Calculated properties

compound & system & theory & remark & solution energy with a gas-phase Ru atom as reference [eV] \\
\hline
interstitial Ru atom in phosphosilicate glass with P/Si ratio 1/8 & q = +3 e, Fermi level in mid-gap, arithmetic mean over the global-minimum sites of the cells & HSE06 on r2SCAN geometries & not checked against measurements; the glass is a bond-switching model & 2.30 \\